First-principles data

In-Ga-O in the amorphous phase (In:Ga at. ratio 1:5), Ga atom (bonded to 4 O at 1.82 to 1.89 Å) (the 4th highest in coupling of 4 such), defect-free, quenched sample 4 | HSE06 on r2SCAN geometries (remark: such values missed their lab check; a learned potential made the glass) | nuclear quadrupole coupling constant C_Q of ⁷¹Ga -12.0 MHz
In-Ga-Zn oxide (amorphous, 1:4:1 metal atomic ratio), Ga atom (bonded to 4 O; 3.13 Å from the defect) at interstitial H (charge +1; as a hydroxyl; nearest metals Ga at 2.4 Å, Ga at 2.4 Å, Ga at 2.7 Å, In at 3.1 Å and Ga at 3.1 Å) | HSE06 on r2SCAN geometries (remark: such values missed their lab check; a learned potential made the glass; the sign means little, as η is near 1) | nuclear quadrupole coupling constant C_Q of ⁷¹Ga -12.7 MHz
Ga-Zn-O in the amorphous phase (Ga:Zn at. ratio 5:1), Ga atom (bonded to 4 O; 3.34 Å from the defect) at an O vacancy holding two H (charge 0; as two H on metals; the missing O was bonded to 2 Ga and 1 Zn; nearest metals Ga at 1.7 Å, Ga at 1.9 Å, Zn at 2.0 Å, Ga at 3.0 Å and Ga at 3.2 Å) | HSE06 on r2SCAN geometries (remark: such values missed their lab check; a learned potential made the glass) | nuclear quadrupole coupling constant C_Q of ⁷¹Ga 23.8 MHz
amorphous Ga2O3, Ga atom (bonded to 5 O; 2.83 Å from the defect) at interstitial H (charge -1; as H on metal; nearest metals Ga at 1.6 Å, Ga at 1.8 Å, Ga at 2.8 Å, Ga at 2.8 Å and Ga at 3.0 Å) | LAK on r2SCAN geometries (remark: such values missed their lab check; a learned potential made the glass; usually not the lowest form at this charge; includes a lasting rearrangement of the glass) | nuclear quadrupole coupling constant C_Q of ⁷¹Ga -13.9 MHz
In-Ga-O in the amorphous phase (In:Ga at. ratio 1:2), Ga atom (bonded to 4 O; to 5 O without the defect; 2.30 Å from the defect) at an O vacancy with one H 4.3 Å away (charge +1; as H on metal; the missing O was bonded to 1 In and 2 Ga; the metals nearest to the vacant site are Ga at 1.9 Å, In at 2.0 Å, Ga at 2.3 Å, In at 2.9 Å and Ga at 3.5 Å) | DFT-r2SCAN (remark: such values missed their lab check; a learned potential made the glass) | nuclear quadrupole coupling constant C_Q of ⁷¹Ga 29.5 MHz | electric field gradient asymmetry parameter 0.16